BiGeSbO6 (P312) by r2SCAN => average LO phonon energy 57 meV
K2SrCeSe4 (P2/m) by r²SCAN+rVV10 => single-axis rms displacement u_rms (K, 298 K) 0.136 Å, single-axis rms displacement u_rms (Sr, 298 K) 0.104 Å, single-axis rms displacement u_rms (Ce, 298 K) 0.091 Å, single-axis rms displacement u_rms (Se, 298 K) 0.106 Å
MgTa2O6 (P42/mnm) by r2SCAN => relative change in cell parameter a (%) for a relative volume change of 1% 0.38, percentage lattice strain Δc/c at 1% volume dilatation 0.24
Ce4As3 (I-43d) by r²SCAN+rVV10 => average volume per atom 27 A^3/atom